Sn2SiSe4 (Pc) by r²SCAN → electron effective mass for density of states calculations 1.52 m0, electron effective mass in the lightest direction 0.62 m0, m*_e along the heaviest axis 1.50 m0, energy separation to the next conduction band at the CBM 0.70 eV, hole DOS mass 1.23 m0, smallest principal effective mass of holes 0.20 m0
CdKLaO₃ (No. 160) by r²SCAN → electron effective mass for density of states calculations 0.49 m0, electron effective mass in the lightest direction 0.36 m0, m*_e along the heaviest axis 1.04 m0, energy separation to the next conduction band at the CBM 3.37 eV, hole DOS mass 4.42 m0, smallest principal effective mass of holes 1.58 m0
As₂GeSi (No. 194) by r2SCAN+rVV10 → electron effective mass for density of states calculations 0.583 m0, electron effective mass in the lightest direction 0.255 m0, m*_e along the heaviest axis 0.271 m0, energy separation to the next conduction band at the CBM 0.31 eV, hole DOS mass 0.372 m0, smallest principal effective mass of holes 0.108 m0
BaPb₄Se₅ (No. 139) by r2SCAN+rVV10 → electron effective mass for density of states calculations 0.98 m0, electron effective mass in the lightest direction 0.19 m0, m*_e along the heaviest axis 1.89 m0, energy separation to the next conduction band at the CBM 0.17 eV, hole DOS mass 0.63 m0, smallest principal effective mass of holes 0.21 m0